Simulation summary

compound	space group	system	experiment	functional	remark	theoretical band gap [eV]
Ra4TeSH4	Cmmm	-	-	r2SCAN0	-	3.78
AuAsTe₄	C2/m	(010) facet, 8.4 Å film	-	PBEsol	-	0.00
MgCu₂Se₂	R3̄m	(112̄0) facet, 3.9 Å film	-	HSE06	-	2.36
Ag₂In₃	P4/mbm	(100) facet, 11.2 Å film	-	PBEsol	-	0.00
ZnSe	Pmmn	(100) facet, 6.0 Å film	bulk ZnSe (cubic, F-43m): band gap 2.6 eV	HSE06	-	2.89
Sc₂AlN₃	-	(100)-cut slab, about 11 Å thick ({211} on the underlying cubic axes), with In for the outermost Sc	-	HSE06	-	0.00
La₂Rh₂Pd	P4/mbm	(101) facet, 3.4 Å film	-	r2SCAN	-	0.00
langasite-type La₃Ga₅SnO₁₄	-	-	band gap 4.6 eV (langasite family)	r2SCANh	-	4.97
RhBi2	P21/c	(010) surface, 6.8 Å film	bulk RhBi2 (phase not stated): band gap 0 eV (a metal, no gap)	HSEsol+SOC	doubtful: the gap is so narrow that the bands may be crossed or inverted	0.04
Ba₂Cu₃O₅	Immm	(010) facet, 5.9 Å film	-	BEEF-vdW	-	0.00
Ti₄CrPd₃	P4/mmm	(110) facet, 8.3 Å film	-	PBEsol	-	0.00
ordered Ta₀.₅Nb₀.₅Sn₂	I422	-	-	PBEsol	-	0.00